DFT results

According to PW91, MgSnO$_{3}$ (Pm$\bar{3}$m, No. 221) (10 GPa) has a calculated band gap of 1.25 eV. In experiments on MgSnO3 (phase not stated), the optical gap is 3.38 eV (film, direct allowed, spray-deposited from 1:1 Mg:Sn solution, annealed at 500 C, Tauc plot).